When palladium replacing arsenic (Pd_As) in As2Se3 (C2/m, monoclinic) (Wyckoff letter i, multiplicity 4, bonded to 3 Se, mean bond length 2.47 Å) is calculated with r2SCAN+rVV10, the nearest-neighbour Pd–Se distance, charge state +1 is 2.47 angstrom, the Pd off-site displacement, q = +1 is 0.52 angstrom, the nearest-neighbour Pd–Se distance, charge state -1 is 2.51 angstrom, the Pd off-site displacement, q = -1 is 0.60 angstrom, the nearest-neighbour Pd–Se distance, charge state -2 is 2.45 angstrom and the Pd off-site displacement, q = -2 is 1.03 angstrom.